Computed values

compound & space group & system & functional & result \\
\hline
TaW$_{2}$Mo & Fm$\bar{3}$m & neutral V$_{\mathrm{Ta}}$, simulation box of 32 atoms & r2SCAN meta-GGA & average displacement of first-nearest-neighbor atoms away from the defect site -0.063 angstrom; largest displacement magnitude among host-lattice atoms 0.063 angstrom \\
Fe$_{2}$CoPtNi$_{8}$ & P2/m & Mo$_{\mathrm{Fe}}$, 1 out of 4 & r2SCAN meta-GGA & DOS near E$_{F}$ (about ±0.4 eV) 0.890 states/eV per atom; spin polarization near E$_{F}$ -45.87 %; net μ$_{spin}$ per cell 21.96 Bohr magnetons; max. atomic spin moment m$_{s}$ 3.143 Bohr magnetons \\